Computed values

Calculations on the aqueous cleavage of the Si-O bond of Si(SiH3)3-OH (a cluster model of silicon) by water (helped by H3PO4) (with 3 extra water molecules treated explicitly, 1 mol L⁻¹ etchant, direct pathway involving no adduct) with r2SCAN-D4/SMD//B3LYP-D4 (remark: this method missed its lab check; the change with temperature is unreliable) yield a log10 of the Eyring rate per bond in s⁻¹ (80 °C, 1 mol/L of etchant) of -0.1 and a log10 of the Eyring rate per bond in s⁻¹ (160 °C, 1 mol/L of etchant) of 0.3.
Calculations on a pair made of nitrogen in an interstitial position and a tin atom occupying a hafnium lattice site in baddeleyite-type HfO2 (charge +2, spin 1/2, about C1 symmetry, nucleus: Hf with 7 O at 2.02 to 2.26 Å and 1 N at 2.94 Å, 2.94 Å from the atom with the most spin) with r2SCAN on HSE06 geometries (remark: the isotropic part lacks core polarization) yield an isotropic ¹⁷⁷Hf hyperfine coupling a of 24.3 MHz and an axial ¹⁷⁷Hf hyperfine coupling b (A∥ = a + 2b) of 1.47 MHz.
Calculations on a pair made of a lanthanum atom occupying a zirconium lattice site and a fluorine atom occupying an oxygen lattice site in tetragonal ZrSiO4 [I41/amd] (charge +1, spin 1/2, about C1 symmetry, nucleus: O with 1 Si at 1.65 Å and 1 Zr at 2.11 Å, with the most spin) with hybrid DFT (HSE06) (remark: the defect's images may have set the spin's place) yield a net p spin on the atom (in its PAW sphere) of 0.471 electrons.
Calculations on a pair made of a vacancy on the oxygen sublattice and a gallium atom occupying an aluminum lattice site in alpha-Al2O3 (overall spin moment 1 μB when the defect charge is -1, 0 μB when it is -2) with DFT (r2SCAN) yield a mass-weighted displacement ΔQ between the charge states (-1/-2) of 3.45 amu^½ Å and a largest displacement of an atom between the charge states (-1/-2) of 0.36 Å.
With RPBE//rev-vdW-DF2, we obtain for the reaction TiBr4(g) + 3 SiH3N(CH3)2(g) → TiSi(s) + 3 HN(CH3)2(g) + 2 SiBr2(g) + 3 H2(g), per TiBr4 consumed (remark: this method missed its lab check, putting depositions too far uphill) an electronic reaction energy of 3.19 eV, a reaction free energy with each gas at 1 bar (200 °C) of 0.77 eV, a reaction free energy with each gas at 1 bar (300 °C) of 0.27 eV and a reaction free energy with each gas at 1 bar (400 °C) of -0.23 eV.
With DD-PBE0 on r2SCAN geometries, we obtain for an extra Co atom in amorphous TiSi2O6 (charge +3, Fermi level at mid-gap, mean over cells' lowest sites) (remark: not checked against measurements; a learned potential made the glass) a solution energy (against a free Co atom) of -2.43 eV.
With harmonic transition-state theory on optB88-vdW//rev-vdW-DF2, we obtain for the cleavage of CF2C(O)CHC(CF3)O* into CF2C(O)CC(CF3)O* and H* on Al/Cu-terminated η2-CuAl(001) (setting with b shortest and a longest) (remark: the same calculation in rev-vdW-DF2 missed its lab check on barriers) a log10 of the forward rate constant in s⁻¹ (200 °C) of -3.7, a log10 of the forward rate constant in s⁻¹ (300 °C) of -0.7, a log10 of the forward rate constant in s⁻¹ (400 °C) of 1.5 and a log10 of the backward rate constant in s⁻¹ (300 °C, per site at unit coverages) of 3.4.
With DFT (r2SCAN), we obtain for Cl trapped at a vacancy of Ta in Ta2AlC [P63/mmc] (Cl next to 3 Al and 1 Ta) a Bader charge of Cl of -1.08 e and a Bader volume of Cl of 20.6 Å³.
Calculations on TaF on Al3Ta(110) with Al termination and an C precoverage of 9.3 per nm² (in-plane cell area 1.4 nm²) with RPBE//rev-vdW-DF2 (remark: the same calculation in rev-vdW-DF2 missed its lab check on clean surfaces; the surface itself rearranges; the layer rearranges into a lower form than its reference; an adsorbed state may be short-lived; the layer has a lower arrangement that the search missed; the search may have missed a lower arrangement of the layer; may include a further rebuilding of the surface) yield a formation energy (against Ta(s), HF(g) and H2(g)) of -2.44 eV and a change in adsorption energy from the clean surface (positive if weaker) of -2.19 eV.
Calculations on 3C-SiC (F-43m) containing 1.5×10²¹ cm⁻³ of substitutional Be_Si (3.12% of the Si sublattice) (regular array of uncharged dopant atoms, r2SCAN-optimized cell of the undoped host, site point group 3m, spin-orbit effects omitted) with HSE06 on r2SCAN geometries (remark: not checked against measurements; another form is close in energy, and other methods may prefer it; its carriers are neither clearly free nor bound; the valence band edge is ill-defined) yield a calculated mean energy of the lowest minority-spin impurity band in the gap (above the valence band edge) of 0.20 eV, a calculated bottom of the lowest minority-spin impurity band in the gap (above the valence band edge) of 0.09 eV, a calculated top of the lowest minority-spin impurity band in the gap (above the valence band edge) of 0.36 eV, a filling of the lowest minority-spin impurity band in the gap of 21 %, a share on Be of the lowest minority-spin impurity band in the gap of 7 % and a share on Be's neighbors of the lowest minority-spin impurity band in the gap of 28 %.
With r2SCAN molecular dynamics, we obtain for the recoil ejection of O from the surface of initially clean Al(111) with 3.6 O atoms added per nm² (outermost O atom with 3 O-Al bonds to the surface, 9.299 eV recoil along the outward surface normal, 0.83 nm² cell, 0 K, single trajectory) a magnetic moment within the O's atomic spheres (at 68.94 fs) of 1.29 μB.
With DFT-PBEsol, we obtain for the band of the antisymmetric Al-C stretch of CH3 bonded to two Al (mixed with the symmetric Al-C stretch of CH3 bonded to Al; one mode per cell) at the reacting site after the step O-SiMe3* + Al2Me6 → O-Al2Me5* + SiMe4 (earlier: SiMe3(NMe2) binds at O-H and loses NMe2 as HNMe2) on OH-terminated α-cristobalite SiO2(101) with 4.9 single Si-OH groups per nm² (in-plane cell area of 1.6 nm²) (remark: such values missed their lab check in r2SCAN+rVV10; the product may have lower forms) a harmonic wavenumber of 518 cm-1.
Calculations on an O vacancy (charge -2; 4.2 Å into the amorphous ZrO2 from the interface; nearest its centre are Zr at 2.0 Å, Zr at 2.1 Å and O at 2.2 Å) in a stack of amorphous ZrO2 on an amorphous Al2O3 substrate with PBEsol on HSE06 geometries (remark: atoms' shifts narrowly missed their lab check; one small model of the interface) yield an initial-state Zr 3d binding-energy shift caused by the defect (one atom 2.0 Å from the defect's centre) of -1.04 eV, an initial-state Zr 3d binding-energy shift caused by the defect (one atom 2.1 Å from the defect's centre) of -0.38 eV, an initial-state O 1s binding-energy shift caused by the defect (one atom 2.2 Å from the defect's centre) of 0.02 eV, an initial-state Zr 3d binding-energy shift caused by the defect (one atom 2.3 Å from the defect's centre) of -0.64 eV, an initial-state O 1s binding-energy shift caused by the defect (one atom 2.5 Å from the defect's centre) of -0.15 eV and an initial-state O 1s binding-energy shift caused by the defect (one atom 2.8 Å from the defect's centre) of 0.01 eV.
Calculations on a surface F atom (bonded to Si, and to Hf of the adsorbate; level with the adsorbate-free surface's top heavy atom) beside intact adsorbed HfBr4 on β-Si3N4(0001) with 6.0 F and 6.0 NH per nm² (surface concentration Γ = 0.67 nm⁻²) with HSE06 ΔSCF on r2SCAN+rVV10 geometries (remark: its lab check passed, but had no case like this) yield a core-level F 1s binding energy (from the vacuum level of the adsorbate-free surface, calibrated to one measured line) of 692.26 eV.
Calculations on the reaction Al(CH3)2Cl* → Al(CH3)Cl* + CH3* on Al-terminated θ-CuAl2(001) precovered with 2.2 Me-amd per nm² (1.83 nm² cell, Me-amd: N,N'-dimethylacetamidinate) with optB88-vdW//rev-vdW-DF2 (remark: the same calculation in rev-vdW-DF2 missed its lab check on clean surfaces' barriers; the layer has a lower arrangement that the search missed; the barrier may be too high, as the path starts above the reactants' lowest state; counts from the reactant's rearranged layer; the top may be too high, as its layer is in a higher form than the reactant's; the clean surface's cell may differ in width) yield an energy of the transition state less that on the clean surface, both relative to the gas of 0.45 eV.
With DFT (r2SCAN), we obtain for one I atom captured by the Ni monovacancy in cubic Ni3Al [Pm-3m] (I coordinated by 11 Ni and 1 Al, one Al displaced from its lattice site onto the Ni sublattice) (remark: run without spin, though r2SCAN would give the crystal moments; rough, from a coarse k-mesh) a relaxation volume of 12.6 Å³.
Calculations on an ordered monolayer of the phosphonic acid C8H19O3P (R-PO(OH)2 → RPO3H* + ½ H2, R = octyl) on bare CoSi2(111), ending in a Si-Co-Si trilayer (4.1 molecules/nm², 2 per cell) with BEEF-vdW on rev-vdW-DF2 geometries (remark: this kind of calculation missed its lab check; such changes were mostly too negative; a packing that reacted further is lower, so the layer may not last; a proton has passed between the heads, so the equation gives their average form; includes a rearrangement of the surface) yield a change in work function on coating of -2.78 eV.
Calculations on the nitrogen-vacancy–hydrogen complex near the interface of Al2O3-capped GaN(0001) (4.1 Å deep in GaN, interface 1, Ga-face (0001) GaN/Al2O3) with DFT (r2SCAN) (remark: one site in one model; not checked against measurements) yield a binding energy (positive if bound) relative to interstitial H 5.1 Å into the GaN (Fermi level at the CBM of GaN) of 2.02 eV.
With r2SCAN on HSE06 geometries, we obtain for a pair made of interstitial oxygen and an yttrium atom occupying a lanthanum lattice site in A-type La2O3 (charge -1, spin 1/2, about Cs symmetry, nucleus: La with 7 O at 2.28 to 2.77 Å, 4.65 Å from the atom with the most spin) (remark: this charge is never the stable one) a net spin on the atom (in its Voronoi cell) of 0.002 electrons.
Calculations on a Zn atom (bonded to 4 O; 2.51 Å from the defect) at interstitial H (charge -1; as a hydroxyl; nearest metals Zn at 2.5 Å, In at 2.6 Å, In at 2.6 Å, Ga at 2.6 Å and In at 2.9 Å) in amorphous In-Ga-Zn oxide (In:Ga:Zn = 3:1:1) with DFT (r2SCAN) (remark: such values missed their lab check; a learned potential made the glass; metals trap two of the electrons, and in HSE06 such forms are almost never as stable as charge +1; includes a lasting rearrangement of the glass) yield a quadrupole coupling C_Q of ⁶⁷Zn of -23.8 MHz and a field-gradient asymmetry η of 0.64.
With hybrid DFT (HSE06), we obtain for near-interface N_O after H addition in a stack of amorphous Al2O3 on (001)-oriented bixbyite In2O3 (2.5 Å deep in bixbyite-phase In2O3, relative to interface 1) (remark: one site in one model; includes a wider rearrangement of the stack; an unsure charge correction; the passivant doesn't stay bonded at the defect; its depth differs with its charge; not checked against measurements) a binding energy (positive if bound) relative to interstitial H 7.3 Å into the bixbyite In2O3 (Fermi level at the VBM of bixbyite In2O3) of 0.57 eV and a binding energy (positive if bound) relative to interstitial H 7.3 Å into the bixbyite In2O3 (Fermi level at mid-gap of bixbyite In2O3) of 0.27 eV.
With r2SCAN+rVV10, we obtain for a freestanding SnO2 thin film with (110) surfaces and 2 cation layers derived from the orthorhombic α-PbO2-type structure (Pbcn) (indexing cell: 4.7 × 5.7 × 5.2 Å, adsorbates: none) (remark: not checked against measurements) a spacing between cation layers 1 and 2 (counted from the surface, mean of both faces) of 3.580 Å.
With DFT (r2SCAN), we obtain for a pair made of hydrogen in an interstitial position and a silicon antisite on the carbon site in 4H-SiC (at a hexagonal (h) C lattice site, total spin moment 0 μB in the +1 charge state and 1 μB in the 0 charge state, a metastable rather than ground state in the +1 charge state) (remark: one charge is never the lowest (negative U); one vibration describes it poorly; such values missed their lab check) a Huang Rhys factor (charge +1, from the geometry of charge 0) of 11, an effective phonon energy (charge +1, along the +1/0 configuration coordinate) of 77 meV, an effective phonon energy (charge 0, along the +1/0 configuration coordinate) of 93 meV and an emission width at 0 K (hole capture at charge 0) of 0.45 eV.
With r2SCAN with a full core hole, we obtain for an O atom (neighbours Ga at 1.93 Å (which has 4 O), In at 2.11 Å (5 O), In at 2.28 Å (6 O), In at 2.44 Å (6 O)) in amorphous In-Ga oxide (In:Ga = 2:1) (defect-free, quenched sample 6, 1 eV broadening, energy scale calibrated to ZnO's measured peak) (remark: not checked against measurements; a learned potential made the glass) a peak cross-section of the O K-edge absorption (1st of 2 peaks) of 1.48 Mb and a peak cross-section of the O K-edge absorption (2nd of 2 peaks) of 0.63 Mb.